Computed values

Formula	Space group	System	Functional	Remark	Shortest interatomic distance d(Ni–Al) at the highest stress for pairs that were neighbours before straining [angstrom]	d_max(Ni–Al) at peak stress over pairs that are neighbors at zero strain [angstrom]	d_min(Ni–Ni) at peak stress (neighbor pairs of the unstrained lattice) [angstrom]	d_max(Ni–Ni) at peak stress over the neighbour pairs of the undeformed lattice [angstrom]	d_min(Al–Al) at peak stress (neighbor pairs of the unstrained lattice) [angstrom]	d_max(Al–Al) at peak stress over the neighbour pairs of the undeformed lattice [angstrom]
nickel monoaluminide	Pm-3m	in shear on (112) along [11-1], other stresses relaxed	r2SCAN	past the first instability in r2SCAN	2.44	2.87	2.58	3.12	2.58	3.12